First-principles data

| compound | symmetry | case | theory | remark | surface energy [J/m²] |
|---|---|---|---|---|---|
| In3Se2 | R-3m | (0001) surface | r2SCAN+rVV10 | - | 0.1 |
| HfZrTi2Sb2 | I4mm | (001) surface | r2SCAN meta-GGA | - | 1.4 |
| Cu2ZnSiTe2S2 | C2 | (100) surface | r2SCAN meta-GGA | - | 0.4 |
| Cu₂CdSiSe₄ | I4̄2m | (001) face | r2SCAN meta-GGA | may be polar | 1.1 |
| TmRhO3 | Pnma | (102) surface | r2SCAN+rVV10 | - | 2.4 |
| Sc₇P₃ | P6₃mc | (112̄2) face | r2SCAN meta-GGA | - | 1.4 |
| Lu₃NiGa₅ | P6̄2m | (112̄0) face, spin polarization neglected | r2SCAN meta-GGA | - | 1.4 |
| Sr₂Ag₃In | Cm | (001) face | r2SCAN meta-GGA | - | 0.6 |
| CdGaON | Pca2₁ | (010) face | r2SCAN meta-GGA | - | 1.0 |
| La2Cu2Al | Immm | (112) surface | r2SCAN meta-GGA | - | 0.9 |
| Rh₄SnSb₁₂ | Im3̄ | (110) face | r2SCAN meta-GGA | - | 0.8 |
| Na3NdBr6 | R-3 | (20-25) surface | r2SCAN+rVV10 | perhaps lowered by a distortion | 0.3 |